According to SCAN, the Pd-Rh-In compound PdRhIn2 [Fm-3m, No. 225] has a volume of 16.8 Å³/atom.

According to HSE06 hybrid DFT, the Hf-Cr compound Hf4Cr [I4/m, No. 87] (remark: without LO-TO splitting) has a highest zone-center phonon of 244 cm-1.

At the MACE-MPA-0 (machine-learned potential) level, the Y-Sc-Cu compound YScCu [P4/nmm, No. 129] shows an elastic constant C44 of 23.98 GPa, a Poisson's ratio (Hill average) of 0.360, a longitudinal speed of sound in a polycrystal of 4.583 km/s, a transverse speed of sound in a polycrystal of 2.140 km/s and an elastic Debye temperature of 251.7 K.

At the DFT (PBEsol) level, ZnInGa3 [Cm] (remark: without LO-TO splitting) shows a highest zone-center phonon of 226 cm-1.

At the SevenNet-0 (machine-learned potential) level, Ga2Al3N3P2 [R3m, No. 160] (under 5 GPa pressure) (remark: doubtful: it relaxed to a cell whose proportions differ from the given one's by over 8%) shows a lowest optical phonon at the zone centre (negative if imaginary) of 44.48 cm⁻¹.

According to DFT (PBEsol), the Hf-Zr-Au-Sn compound Hf5ZrAuSn [Pmm2, No. 25] has a volume of 20.3 Å³/atom.

At the r2SCAN+rVV10 level, In3GaAlAs5 (indium gallium aluminum arsenide) [R3m, No. 160] (remark: doubtful: it includes the strain energy of another functional's geometry) shows a formation energy of -0.39 eV/atom.

According to r2SCAN meta-GGA, ZnAl2SiO6 [R3, No. 146] (remark: without LO-TO splitting) has a highest zone-center phonon of 768 cm-1.

At the DFT-LDA level, YWN3 [R3c] (-3% uniaxial strain along [11-20]) shows a mean electronic relative permittivity of 12.41 and a long-wavelength refractive index (mean over directions) of 3.522.

According to DFT (PBEsol), the Hf-Ti-Pd compound HfTi3Pd2 [P4mm, No. 99] has a volume of 16.4 Å³/atom.

According to MS-B86bl, Heusler HfNi2Ga has a density of states within about 0.2 eV of the Fermi level of 0.685 states/eV per atom and a mean Fermi velocity of 3.695 10⁵ m/s.

At the DFT (PBEsol) level, the Ag-Y-Al compound AgYAl4 [Immm, No. 71] (constrained to the MgYAl4 lattice) shows a mean distance to the nearest neighbour of 2.765 Å and a mean distance from the Ag site to its 14 nearest neighbours of 3.086 Å.

According to vdW-DF3-opt2, YAu2Si2 (yttrium gold silicide) [I4/mmm, No. 139] (constrained to the YFe2Si2 lattice) has a calculated band gap of 0.00 eV.

According to r2SCANh, B2Al4P5As [P3m1, No. 156] (biaxially strained by +1.5% in the (0001) plane, cell otherwise fixed) has a calculated band gap of 1.46 eV.

At the HSE06 hybrid DFT level, the Co-Ir compound CoIr7 [Fm-3m, No. 225] shows a density of states within about 0.2 eV of the Fermi level of 0.561 states/eV per atom, a spin polarisation near the Fermi level of -7.51 % and a largest spin moment on one atom of 2.428 μB.

According to PET-OMAD-S (machine-learned potential), MgGeN2 [R-3m] has a bulk modulus of 193 GPa.